DFT-r2SCAN gives hexagonal CePtSn in P-62m a crystal density of 10.81 g/cc, a decomposition energy (negative if stable) of -87 meV/atom, a crystal binding energy relative to isolated atoms of 5.42 eV/atom and a N(EF) of 0.32 per eV per atom.
r2SCAN+U gives cubic Co7O8 in Fm-3m a crystal density of 6.07 g/cc and a decomposition energy (negative if stable) of 83 meV/atom.